HSE06 hybrid DFT predicts that a Ge DB backed by three Ge atoms near the Ge(001)/SiO$_2$ interface (1.1 Å into the Ge from interface 2, total charge 0, reaction: Ge• + H2O → Ge-OH + H) (remark: one path at one site in one model; the released atom ends up bonded, not free; not checked against measurements) has an energy change from the isolated neutral dangling bond and gaseous H$_2$O to the initial state of -0.33 eV and a FS energy referenced to the separated reactants, neutral dangling bond and gas-phase H$_2$O of 0.87 eV.